Calculated properties

Crystal & System & Functional & Bader effective charge of copper in the ground state [e] & Cu Bader charge (core-hole state, incl. hole charge) [e] \\
\hline
clean Cu(111) & surface Cu atom (bonded to H and 9 Cu, and to Si of the adsorbate; 0.1 Å above the adsorbate-free surface's top heavy atom; one of 2 alike) beside intact adsorbed SiH4, areal coverage of 1.14 per square nanometer & r2SCAN on r2SCAN+rVV10 geometries & -0.01 & 0.50 \\